Computed values

- interstitial-type H defect near the interface of an orthorhombic HfO₂(100) layer on non-crystalline SiO₂, 1.5 Å into the amorphous SiO2 from interface 2, bonded to 1 O at charge +1, bonded to 1 Hf + 1 Si at charge -1: HISS (remark: one site in one model; one charge is only metastable; the H stays a proton, with its electrons on the stack's own atoms; the same calculation in HSE06 missed its lab check) position of the +1/0 level above the valence-band top of orthorhombic HfO₂ 6.97 eV